Simulation summary

beryllium-doped tetragonal ZrO2 (space group P42/nmc) with Be on 3.12% of its cation sites and compensating vacancies on 1.56% of its O sites, in-plane cell vectors of the polar phase's (111) plane scaled by +2% biaxial strain, own orientation of lowest energy, one special quasi-random Zr31BeO63 cell by r2SCAN+rVV10 (remark: not checked against measurements; the tetragonal cell is distorted, and is tetragonal only on average) => ⟨ε_∞⟩ 4.96
H-terminated Si(001)-(2×1) stepped surface whose SB step edges are rebonded, reaction GeH2(g) + H* → GeH3* (insertion in a surface bond) at a surface Si atom that is rebonded to a step, 4.73 nm² supercell by RPBE//r2SCAN+rVV10 (remark: not checked against measurements) => pre-reaction adsorption energy, negative when bound -0.38 eV, E(product) − E(separated reactants) -1.67 eV
P21/c ZrO2 with 3.12% of the cations replaced by Ba, charge-balanced by O vacancies at 1.56% site concentration, in-plane cell vectors of the polar phase's (001) plane scaled by -1% biaxial strain, own orientation of lowest energy, one special quasi-random Zr31BaO63 cell by PBEsol (remark: not checked against measurements) => ⟨ε^S⟩, static relative permittivity 20.4, static permittivity normal to the film at fixed strain, with its long axis along the film's normal and its twofold axis in the film's plane 17.3, ⟨ε_∞⟩ 5.32, minimum principal value of the static relative permittivity tensor at fixed strain 17.0, middle principal static relative permittivity at fixed strain 21.9, ε_max^S (static, largest principal value) 22.4
amorphous InGaZnO_x (In/Ga/Zn molar ratio 4/1/1), O atom (neighbours Ga at 1.87 Å (which has 5 O), In at 2.08 Å (6 O), In at 2.14 Å (5 O); 2.56 Å from the defect) at an O vacancy (charge 0; the missing O was bonded to 3 In and 1 Zn; nearest metals In at 1.7 Å, In at 2.1 Å, Zn at 2.3 Å, In at 2.4 Å and Zn at 3.3 Å) by r2SCAN ΔSCF (remark: not checked against measurements; a learned potential made the glass; it may ionize in a larger cell) => ΔBE(O 1s) relative to the O mean in the defect-free film 0.27 eV
B_Al at the 180° (21-30) domain wall in wurtzite AlN, kinked IDB*, kink spacing 2½ cells, migrating by kink motion, charge state 0, one defect per 123 Å² of wall by PBEsol on r2SCAN+rVV10 geometries (remark: not checked against measurements) => domain-wall step barrier through the defect, easier direction 1.225 eV, ΔE‡ of the domain-wall step through the defect, harder direction 1.225 eV, E_a for domain-wall motion past the defect (overall, easy direction) 1.596 eV, overall energy barrier for the domain wall to pass the defect, harder direction 1.597 eV, total barrier to moving the same area of domain wall with no defect present 1.397 eV
ZB GaAs, gadolinium atom occupying a gallium lattice site (Gd(Ga)), BTE-RTA at 300 K, neutral defect density of 1e20 cm^-3 by HSE06 (partly with r2SCAN force constants) + T-matrix and Boltzmann transport (remark: the same calculation in r2SCAN missed its lab check; from a small supercell, whose images affect the defect strongly) => frequency at which the cumulative κ_L reaches 50% of its total 2.3 THz, MFP below which phonons contribute 50% of the lattice thermal conductivity 84 nm
CuAl2 in I4/mcm, #140, random distribution of interstitial hydrogen, concentration of 2.9 per 100 host sites by r2SCAN on PBEsol geometries => approximate Cu share of the projected DOS at the Fermi level 55 %, approximate Al share of the projected DOS at the Fermi level 45 %, approximate H share of the projected DOS at the Fermi level 0.0 %
interstitial H in amorphous In-Ga oxide (In:Ga = 1:5), mean over sites by r²SCAN (remark: a learned potential made the glass; not checked against measurements; leaves out levels buried in the valence band, so may be too shallow; some of its traps are shallow in r2SCAN, and may ionise in a larger cell) => filled Kohn-Sham defect level relative to the conduction band minimum (charge -1, as a hydroxyl beside two trapped electrons) -0.93 eV
amorphous GeS2, reaction Ge-S + H2O → Ge-OH + H-S of one molecule with one Ge-S bond, at one 2.23 Å bond picked as typical, with the attacked Ge bonded to 4 S, and the leaving S to 2 Ge at an angle of 109° to the bond by rev-vdW-DF2 on r2SCAN+rVV10 geometries (remark: not checked against measurements; a learned potential made the glass; other bonds change too) => encounter complex energy relative to the infinitely separated molecule and glass -0.19 eV
Cu monomer on W(110) with a quarter of the first-layer atoms replaced by Sb by PBEsol (remark: the same calculation in r2SCAN+rVV10 missed its lab check on metal adatoms; the added element's arrangement is assumed) => E_ads (vs. isolated atom, negative = bound) -3.437 eV
interstitial N2 in a-InGaZnO with In:Ga:Zn = 2:1:2, site beside a cavity, molecular N2 when q = 0, no metal–N bond at either end, n-type limit with E_F at the CBM, vs. N2 gas by HSE06 (relaxed in HSE06) (remark: a learned potential made the glass; not checked against measurements; without dispersion; one site in one model) => formation energy in charge state 0 1.21 eV
gaseous SnMe3(OPh), name: trimethyl(phenoxo)tin by ωB97M-V//ωB97X-D3(BJ) => C 2p contribution to the hole orbital after ionisation without geometry relaxation 73 %, O 2p contribution to the hole orbital after ionisation without geometry relaxation 24 %, r.m.s. radius of the orbital that loses an electron on vertical ionisation 2.0 Å
amorphous InGaZnO4 (cooled at 270 K/ps), Zn atom (bonded to 4 O at 1.91 to 2.06 Å), defect-free, quenched sample 3 by HSE06 on r2SCAN geometries (remark: such values missed their lab check; a learned potential made the glass) => C_Q(⁶⁷Zn) -19.6 MHz
ordered Hf0.5Zr0.5O2 in Pc, #7, titanium atom occupying a hafnium lattice site (Ti(Hf)), polar orthorhombic phase, Hf and Zr in alternate (001) planes, charge -1, spin 1/2, about C1 symmetry, nucleus: O with 2 Zr at 2.12 to 2.24 Å, 1 Ti at 2.14 Å and 1 Hf at 2.21 Å, 2.14 Å from the atom with the most spin by r2SCAN on HSE06 geometries => ¹⁷O quadrupole coupling constant -0.74 MHz, atomic spin population (Voronoi partitioning) 0.015 electrons
L12 TiIr3 in Pm-3m by PBEsol (remark: not checked against measurements) => λ_ep 0.394, transport e-ph coupling strength λ_tr 0.409, logarithmic mean phonon energy, ω_log 17.6 meV
the gas-phase abstraction RhH(CO)4 + OH → Rh(CO)4 + H2O by r2SCAN-D4//ωB97X-D3(BJ) (remark: the same calculation in ωB97M-V missed its lab check on transition metals' reaction enthalpies) => ΔH_rxn at 298 K -199.8 kJ mol⁻¹
three-pulse thermal ALD process for IrAl with Ir(CH2CHCH2)3 first, AlI3 second and H2 third on Al- and Ir-co-terminated IrAl(110), doses: 10 Pa for 2 s then 100 Pa for 10 s then 100 Pa for 10 s, with 5 s purges by a mean-field microkinetic model on RPBE//rev-vdW-DF2 (worse than guessing on published processes) (remark: this model missed its lab check; the model has no sink for the precursor's carbon, so any that stays limits growth; no growth of IrAl; that may be false, as this functional puts deposition too far uphill) => net growth per cycle (GPC) of Al at 400 °C 0.00 atoms/nm², net growth per cycle (GPC) of Ir at 400 °C 0.00 atoms/nm²
Si dangling bond (backed by two N and one O) with P in place of the Si near the interface of SiO2 on Si3N4, 0.7 Å from interface 2 on the amorphous Si3N4 side by TASK (remark: one site in one model; the same calculation in HSE06 missed its lab check) => (0/-1) charge transition level above the a-Si3N4 VBM 2.01 eV, (-1/-2) charge transition level above the a-Si3N4 VBM 3.25 eV
cubic diamond (C), copper on a lattice site (Cu(C)), charge 0, spin 3/2, about Td symmetry, nucleus: Cu with 4 C at 1.79 Å, part of the defect and with the most spin by DD-PBE0 on HSE06 geometries (remark: transition-metal guests' couplings missed their lab check; the orbital term is left out, and may be large) => dipolar ⁶³Cu hyperfine coupling A_dip (A∥ = A_iso + 2A_dip) 0.00 MHz
Ru(EtCp)2 adsorbed on TiN(111), with a full layer of O in the places of the next N, and H on one O in three, undissociated, 0.62 molecules/nm² by r2SCAN+rVV10 (remark: an idealized termination) => deformation energy of the surface 0.02 eV, ΔE_def of the adsorbate 0.09 eV, E_int between the deformed adsorbate and surface -1.28 eV, dispersion component of the adsorption energy from the nonlocal correlation functional -0.72 eV
dehydrogenation of Hacac* to acac* and H* over Pt(111), Hacac: acetylacetone (enol), acac: acetylacetonate by r2SCAN+rVV10//rev-vdW-DF2 (remark: the same calculation in rev-vdW-DF2 missed its lab check) => activation energy from the adsorbed reactant 0.73 eV, transition-state level on the energy profile, with the gas-phase reactant as zero -0.94 eV
bare Mo(110), reaction Mo(NMe2)4 → C8H23MoN4* + H* (by C-H scission; Mo(NMe2)4 = tetrakis(dimethylamido)molybdenum) at a full inhibitor layer of acetic acid (bound by AcOH → C2H3O* + O* + ½ H2; 3.9 per nm²), 1.54 nm² cell by r2SCAN+rVV10 (remark: an unconfirmed saddle) => Bader net atomic charge of the reacting Mo at the saddle point 0.57 e, Bader net atomic charge of the reacting C at the saddle point 0.53 e, Bader net atomic charge of the reacting H at the saddle point -0.29 e
dissociation step *CCCCC → *CCC + *C2 on the (111) facet of NiSi terminated by both Ni and Si by harmonic transition-state theory on rev-vdW-DF2 (remark: this method missed its lab check on barriers; the surface itself rearranges) => log10 of the forward rate constant in s⁻¹ at 200 °C 1.3, log10 of the forward rate constant in s⁻¹ at 300 °C 3.5, log10 of the forward rate constant in s⁻¹ at 400 °C 5.0
unsupported (100) thin film of fluorite-structured CeO2 (Fm-3m) with 6 cation layers, 29 Å² surface cell, 2 H2O added to each of the top and bottom faces by one-shot HSE06 on r2SCAN+rVV10 orbitals and geometries (remark: this method missed its lab check; sensitive to the arrangement of H; the k-mesh can miss a band edge) => bulk-referenced ionization potential (average of the two surfaces) 6.85 eV
a-TiO2 (4.1 OH/nm²), reaction O-H* + HfCp(OMe)3 → O-Hf(C5H5)(OMe)2* + MeOH (HfCp(OMe)3 = (cyclopentadienyl)trimethoxohafnium), surface cell area 1.46 nm² by rev-vdW-DF2//r2SCAN+rVV10 (remark: not checked against measurements; one patch of a glass that a learned potential made) => reaction energy from the separated reactants to the adsorbed products -2.03 eV, energy of the separated products relative to the separated reactants -0.86 eV, byproduct desorption energy, E_des 1.17 eV
WF4 + H⁺ + 2e⁻ channel in the electron ionization of gas-phase WHF4 by CCSD(T)//ωB97X-D3(BJ) (remark: not checked against measurements) => 0 K thermochemical limit for the reaction 15.86 eV
gas-phase dissociative ionization e⁻ + HfCl4(NMe3) → HfCl3(NMe3) + Cl⁺ + 2 e⁻ by r2SCAN-D4//ωB97X-D3(BJ) (remark: not checked against measurements) => 0 K thermochemical limit for the reaction 18.13 eV
a (101) superlattice of rutile TiO2 and GeO2, 1 and 1 cation planes in turn, stress-free by PBEsol (remark: not checked against measurements) => reaction energy for formation from 0.5 TiO2 (rutile) + 0.5 GeO2 (rutile) 114.5 meV per formula unit
the aqueous cleavage of the Ga-N bond of Ga(OH)2(H2O)-NHGa(OH)2(H2O) (a cluster model of GaN) by HF2⁻ with NH4⁺, 3 further explicit waters, etchant at 1 mol/L, its parts already together, a path on which the metal first binds the new group by ωB97M-V/SMD//B3LYP-D4 (remark: this method missed its lab check; includes the metal's uptake of water; the metal may hold too few waters; forms with a further bridge, which can be much lower, were left out) => G_rel of the product complex (25 °C, reference: infinitely separated reactants) -35.8 kJ mol⁻¹
the gas-phase ion-pair formation e⁻ + BS → B⁺ + S⁻ + e⁻ by ωB97M-V//ωB97X-D3(BJ) (remark: not checked against measurements) => 0 K thermochemical limit for the reaction 11.85 eV
bare Mo(110) as against amorphous SiO2 with 4.1 × 10¹⁴ OH/cm², initial uptake of MoCl5 after the inhibitor pinacolborane (100 Pa; a full layer wherever it stays), precursor pressure of 10 Pa by transition-state theory on r2SCAN+rVV10 (no better than guessing on published processes) (remark: this method missed its lab check on sticking probabilities; first steps on ideal surfaces, not a film's selectivity; one patch of a glass that a learned potential made; the slab has a lower form; this approach missed its lab check on selectivity; uptake on Mo(110) is rough; uptake on SiO2 is rough) => lg of the substrate-to-substrate uptake rate ratio, Mo(110) divided by SiO2, T = 250 °C 1.0
isolated neutral Al–Sr diatomic system, lowest state found, V(r)/(Z_1Z_2e²/4πε_0r) by scalar-relativistic r2SCAN (remark: not checked against measurements) => ratio of the interatomic potential to the unscreened nuclear Coulomb repulsion at 1.8 Å 0.00167, ratio of the interatomic potential to the unscreened nuclear Coulomb repulsion at 2 Å 0.000926, ratio of the interatomic potential to the unscreened nuclear Coulomb repulsion at 2.2 Å 0.000410, ratio of the interatomic potential to the unscreened nuclear Coulomb repulsion at 2.4 Å 5.97e-05, ratio of the interatomic potential to the unscreened nuclear Coulomb repulsion at 2.6 Å -0.000155, ratio of the interatomic potential to the unscreened nuclear Coulomb repulsion at 2.8 Å -0.000259